First-principles data

formula & space group & case & theory & result \\
\hline
Ag$_2$Cd$_3$SiSe$_6$ & No. 9 & - & HSE06 & theoretical direct band gap 1.31 eV \\
LiPo$_4$Te$_3$ & No. 152 & wavelength: 633, thickness: 10 & r²SCAN, for the best-conducting or the mean polarisation & ħω_p of the lowest plasmon (most conductive polarisation or polarisation average) 4.39 eV \\
ordered ZnIn$_{3.75}$Ga$_{0.25}$ON$_4$ & No. 1 & - & r²SCAN+rVV10 & ΔH$_f$ -0.45 eV/atom \\
W2Mo2P3Te2 & R3m & - & r²SCAN+D4 & density 9.38 g/cm³; Fermi-level density of states 0.285 per eV per atom \\